| crystal | system | functional | remark | highest occupied energy level in the top half of the slab with respect to vacuum [eV] | local LUMO energy in the slab's upper half (vacuum level as zero) [eV] |
|---|---|---|---|---|---|
| Si(110) bearing one H per top Si atom, following adsorption of 3.2 HCl per nm² | 1.25 nm^2 surface supercell | r2SCAN+rVV10 | a rebuilt layer, which a real surface needn't reach; this method missed its lab check on level shifts | -5.33 | -4.01 |
| dimerized Si0.5Ge0.5(100) (2×1) with one H at each end of every dimer, after O adsorption at an areal density of 6.5 atoms per nm² | 1.23 nm^2 surface supercell | r2SCAN+rVV10 | a rebuilt layer, which a real surface needn't reach; one random arrangement of the alloy; this method missed its lab check on level shifts | -5.31 | -3.59 |
| initially bare amorphous InGaZnO4, after adsorbing 5.2 H per nm² | 1.16 nm² cell | r2SCAN+rVV10 | a rebuilt layer, which a real surface needn't reach; one patch of a glass that a learned potential made | -5.47 | -4.28 |
| amorphous HfO2, initial OH coverage 6.7 nm⁻², adsorbed HCl amount 6.7 nm⁻² | 1.20 nm^2 surface supercell | r2SCAN+rVV10 | a rebuilt layer, which a real surface needn't reach; one patch of a glass that a learned potential made | -7.43 | -3.14 |
| rearranged OH-terminated amorphous Al2O3 with 1.8 OH/nm² replaced by F | 1.11 nm^2 surface supercell | HSE06//r2SCAN+rVV10 | one patch of a glass that a learned potential made | -7.24 | -1.92 |
| initially bare bixbyite Y2O3(111), after adsorbing 9.3 HF per nm² | 1.94 nm² cell | HSE06//r2SCAN+rVV10 | a rebuilt layer, which a real surface needn't reach | -7.09 | -1.21 |
| β-Ga2O3(010) prehydroxylated to 5.8 terminal and 5.8 bridging OH per nm² and then covered with 5.8 adsorbed HCl per nm² | 1.37 nm^2 surface supercell | r2SCAN+rVV10 | a rebuilt layer, which a real surface needn't reach | -7.19 | -3.63 |
| initially bare InP(110), after adsorbing 16.3 F per nm² | 1.47 nm² cell | HSE06//r2SCAN+rVV10 | a rebuilt layer, which a real surface needn't reach; r2SCAN+rVV10 missed its lab check on level shifts | -6.63 | -4.39 |
| HCl-adsorbed AlN(10-10) (surface density 3.2 HCl nm⁻², no preadsorbed species) | 0.93 nm^2 surface supercell | HSE06//r2SCAN+rVV10 | - | -7.62 | -3.14 |
| Br adsorbed on clean Ge(100)-p(2×2) with tilted dimers, 7.8 atoms/nm² | 1.28 nm^2 surface supercell | r2SCAN+rVV10 | a rebuilt layer, which a real surface needn't reach; this method missed its lab check on level shifts | -6.17 | -5.14 |
| initially bare bixbyite In2O3(111), after replacing 1.7 O per nm² by S | 1.78 nm^2 surface supercell | HSE06//r2SCAN+rVV10 | - | -6.93 | -5.03 |
| β-Si3N4(0001) with 6.0 OH and 6.0 NH per nm², after replacing 6.0 OH per nm² by Cl | 1.50 nm^2 surface supercell | HSE06//r2SCAN+rVV10 | the starting surface has a lower form | -7.08 | -1.00 |
| previously adsorbate-free (110) face of rutile-structure TiO2 loaded with 1.7 HF per square nanometer | 1.15 nm^2 surface supercell | r2SCAN+rVV10 | a rebuilt layer, which a real surface needn't reach; sensitive to the slab's thickness | -7.92 | -5.21 |
| hydroxylated wurtzite ZnO(0001) with 5.6 nm⁻² bridging OH, dosed to an adsorbed HCl coverage of 5.5 nm⁻² | 1.08 nm^2 surface supercell | HSE06//r2SCAN+rVV10 | a rebuilt layer, which a real surface needn't reach; the polar slab has an unscreened field | -7.89 | -5.04 |
| hydroxyl-covered MgO(111) with a starting bridging OH coverage of 13.1 nm⁻², after HF adsorption to 2.2 nm⁻² | 0.92 nm^2 surface supercell | HSE06//r2SCAN+rVV10 | a rebuilt layer, which a real surface needn't reach | -5.83 | -1.04 |
| rearranged OH-bearing amorphous Ta2O5 surface at an adsorbed HF coverage of 1.6 nm⁻² | 1.27 nm^2 surface supercell | HSE06//r2SCAN+rVV10 | one patch of a glass that a learned potential made | -8.20 | -3.31 |